Simulation summary

orthorhombic SrHgSiTe4 (space group I222, #23) was studied in r2SCAN meta-GGA, where its D_calc equals 5.71 g/cc, its decomposition energy ΔE_d (compound minus competing phases) equals 32 meV per atom and its cohesive energy equals 2.94 eV/atom.
Within r2SCAN meta-GGA, triclinic RuB2P6 (space group P1, #1) is found to have a D_calc of 4.11 g/cc, a decomposition energy ΔE_d (compound minus competing phases) of 151 meV per atom and a cohesive energy of 4.69 eV/atom.